Computed values

| crystal | space group | functional | remark | width of the stable potential window against sodium [V] |
|---|---|---|---|---|
| TaNa₃S₄ | P-42₁c | r2SCANh | the crystal is unstable | 1.01 |
| LiNaS | P4/nmm | HSE06 | - | 1.72 |
| MgNa₂S₂ | Ibam | HSE06 | the crystal is unstable | 1.17 |